First-principles data

DFT (PBE) run on scheelite LuNbO4 (I41/a) finished: calculated band gap Eg = 3.73 eV